Simulation summary

formula & theory & result \\
\hline
(10$\bar{1}$1) grain boundary in Ru with S substituted at the large-volume site & PET-MAD (a learned potential) & segregation energy per defect 0.0220 eV; boundary energy 0.425 J/m²; excess volume 1.14 Å \\
B migration along Ge–N–Si²⁺ (Ge substituting for Si²⁺ and N for O) at the Si(001)/SiO$_2$ interface under +7.0% strain (model A, across site 14, Si–O–Si angle 142°) & PET-MAD (a learned potential, repeats: 2x2x1) & energy change in the hop 0.540 eV; migration barrier 2.33 eV \\
substitutional As on Si site 3 (4 Ti and 2 Si neighbors) in layer 1 of the a-Ti$_{0.50}$Si$_{0.50}$/Si interface (sample 7) & DFT (r2SCAN) & volume added by the dopant 3.12 Å³; energy left once the dopant is taken out 0.00043 eV; volume change left once the dopant is taken out, in size 0.045 Å³ \\
In for Si in plane 1 (site 1, with 4 Si as neighbours) at a contact of amorphous Ti0.50Si0.50 on Si, wide sample 7 & r²SCAN (VASP, unrelaxed, spin orbit: False) & segregation energy from the bulk -1.06 eV; shift of the electron barrier 0.0677 eV \\